Calculated properties

Within PBE, InGaP2 (P-4m2) is found to have a lattice constant a of 4.044 Å, a lattice constant c of 11.52 Å, a density of 4.345 g/cm³ and a mean distance to the nearest neighbour of 2.465 Å.
MnCoP (P-62m) was studied in MACE-MPA-0 (machine-learned potential), where its formation energy equals -0.65 eV per atom.
Within PET-OMat-S+D3(BJ) (machine-learned potential), Sn4S5Se3 (P3m1) is found to have a formation energy of -0.47 eV per atom.
Mg6ZnO7 (R-3m) (+0.5% (11-20) biaxial strain) was studied in rigid-ion Morse (force field), where its volume equals 9.5 Å³ per atom.
HfZr2CN2 (Imm2) (applied [010]–[100] shear of +1.8%) was studied in PBEsol, where its density of states within about 0.2 eV of the Fermi level equals 0.279 states/eV per atom, its energy relative to the unstrained cell equals 1.970 meV/atom and its shear stress equals 2.912 GPa.
An isolated sheet of WTeSe (isotropic in-plane strain of +2.25%) was studied in PBE, where its energy relative to the unstrained cell equals 12.47 meV/atom and its mean in-plane stress, positive in tension equals 2.528 N/m.
Experiment gives unstrained RbI (cubic, Fm-3m) a density of 3.55 g/cm³ (298 K). Within PBEsol, CsCl-type RbI (+2% (001) biaxial strain) is found to have a density of 4.139 g/cm³, a mean distance to the nearest neighbour of 3.811 Å, a shortest distance from Rb to its first shell of neighbours of 3.811 Å, a longest distance from Rb to its first shell of neighbours of 3.811 Å and a strain normal to the (001) plane of -0.655 %.
Ru2Rh3CoAl6 (Pmmm) was studied in PBE, where its longest distance from Rh to its first shell of neighbours equals 3.000 Å.
Within r2SCAN, BaGe (Cmcm) (uniaxial strain ∥ [001]: +2%) (remark: doubtful: it includes the strain energy of another functional's geometry) is found to have an energy relative to the unstrained cell of -1.937 meV/atom.
In the lab, HfO2 (phase not stated) shows a formation enthalpy of -1110 kJ/mol, or -3.85 eV/atom. c-HfO2 was studied in PBEsol (remark: doubtful: it includes the strain energy of another functional's geometry), where its formation energy equals -3.64 eV per atom.
Fe6Co5Pd (Pmmm) was studied in SevenNet-l3i5 (machine-learned potential), where its shear modulus (Hill average) equals 56.10 GPa, its Young's modulus (Hill average) equals 154.2 GPa, its Poisson's ratio (Hill average) equals 0.374, its longitudinal speed of sound in a polycrystal equals 5.676 km/s, its transverse speed of sound in a polycrystal equals 2.547 km/s and its elastic Debye temperature equals 375.9 K.
Experimentally, unstrained Co0.25Ni0.75 (alloy, fcc, Fm-3m) has a saturation moment per atom of 0.876 μB (298 K). CoNi3 (R-3m) (under biaxial strain of +3% in the (0001) plane, other dimensions fixed) was studied in LDA, where its net magnetic moment equals 0.83 μB per atom.